First-principles data

Compound & System & Method & Remark & Result \\
\hline
Si(001)-(2×1):Cl & reaction SiH4(g) + Cl* → SiH3* + HCl(g) (exchange with a surface group; the two bonds swap partners) at a surface Ge atom next to Ge, 2.36 nm² surface cell & transition-state theory on r²SCAN+rVV10 & not checked against measurements; other bonds change too & log10 of the reaction rate per free site in s⁻¹ from the gas at 1 Torr and 400 °C -8.1; log10 of the reaction rate per free site in s⁻¹ from the gas at 1 Torr and 600 °C -5.5; log10 of the reaction rate per free site in s⁻¹ from the gas at 1 Torr and 800 °C -3.8; log10 of the reaction rate per free site in s⁻¹ from the gas at 1 Torr and 1000 °C -2.6 \\
bare GaAs(110) & reaction AsH3(g) → AsH2* + H* (dissociative adsorption; AsH2 goes to the Ga atom and H to the As atom) at two bonded surface atoms (bare Ga and bare As), 1.35 nm² surface cell & transition-state theory on rev-vdW-DF2//r²SCAN+rVV10 & r2SCAN+rVV10 missed its lab check on barriers & log10 of the reaction rate per free site in s⁻¹ from the gas at 1 Torr and 400 °C -2.5; log10 of the reaction rate per free site in s⁻¹ from the gas at 1 Torr and 550 °C -1.5; log10 of the reaction rate per free site in s⁻¹ from the gas at 1 Torr and 700 °C -0.8; log10(k/s⁻¹) from the adsorbed state at 400 °C 4.4; log10(k/s⁻¹) from the adsorbed state at 550 °C 5.9; log10(k/s⁻¹) from the adsorbed state at 700 °C 6.9 \\